DFT results

We ran LDA on r2SCAN+rVV10 geometries on Ce in place of Hf at the 180° domain wall on (010) in polar orthorhombic (Pca21) Hf0.5Zr0.5O2 (with the tetragonal pattern kept and the polar layers in register, cations ordered in planes that alternate along c, charge 0, defect at (0, 0, 0) of the non-polar parent's cell, one defect per 53 Å² of wall) (remark: not checked against measurements) and found that its magnitude of ΔE between the domains on either side of the wall is 0.000 eV.
When a N–Sc defect pair (N<sub>O</sub>–Sc<sub>Hf</sub>) in ferroelectric orthorhombic hafnia (charge +1, spin 1/2, on the O site with 3 Hf at a mean 2.10 Å, about C1 symmetry, nucleus: Hf with 7 O at 2.05 to 2.41 Å, 3.22 Å from the atom with the most spin) is calculated with DD-PBE0 on HSE06 geometries (remark: the electron may be partly the host's own; the isotropic part lacks core polarization), the Hf-177 isotropic HFCC is 19.2 MHz and the axial part (A∥ − A<sub>iso</sub>)/2 of the ¹⁷⁷Hf hyperfine tensor is 1.98 MHz.
We ran r2SCAN-D4//ωB97X-D3(BJ) on the gas-phase reaction HfCpCl3 + B(OH)(OSiH3)2 → Hf(OB(OSiH3)2)Cl3 + CpH (second reactant: a molecular model of boron's hydroxyl; surface modeled: silica) (remark: not checked against measurements; another of the model's groups binds in the highest saddle, which may lie too low; part of the path wasn't followed, so the barrier may be higher) and found that its H(TS) − H(separated reactants) at 298 K on the singlet (S = 0) surface is 47.7 kJ mol⁻¹.
When an O atom (bonded to 3 In and 1 Ga at 2.00 to 2.29 Å) in amorphous In-Ga oxide (In:Ga = 2:1) (defect-free, quenched sample 6) is calculated with r2SCAN with semicore states (remark: such values missed their lab check; a learned potential made the glass), the ¹⁷O NMR quadrupolar coupling parameter C_Q is 0.96 MHz.